Computed values

crystal, symmetry, theory, total magnetic moment per atom [Bohr magnetons per atom]
Cs₄Np₃O₁₀, I4/mmm, r2SCAN, 0.29